Computed values

According to r2SCAN+rVV10, Ti-doped polar orthorhombic ZrO2 (Pca2₁) with Ti on 6.25% of cation sites (film orientation (111), -1% biaxial strain, Zr30Ti2O64 simulation cell, one quasi-random structure) has an average dynamical charge of Ti, Born (transverse) of 5.26 e, an average dynamical charge of Zr, Born (transverse) of 5.40 e and an average dynamical charge of O, Born (transverse) of -2.69 e.

According to r2SCAN+rVV10, Ti-doped polar orthorhombic HfO2 (Pca2₁) with Ti on 12.5% of cation sites (film orientation (001), 0% biaxial strain, Hf28Ti4O64 simulation cell, one quasi-random structure) has an average dynamical charge of Ti, Born (transverse) of 5.23 e, an average dynamical charge of Hf, Born (transverse) of 5.26 e and an average dynamical charge of O, Born (transverse) of -2.63 e.

According to r2SCAN+rVV10, Ti-doped m-HfO2 (P21/c), 6.25 cat% Ti (polar-phase (001) in-plane lattice, ε∥ = 0%, this phase in its lowest-energy epitaxial orientation, single quasirandom Hf30Ti2O64 supercell) has an average dynamical charge of Ti, Born (transverse) of 5.07 e, an average dynamical charge of Hf, Born (transverse) of 5.16 e and an average dynamical charge of O, Born (transverse) of -2.58 e.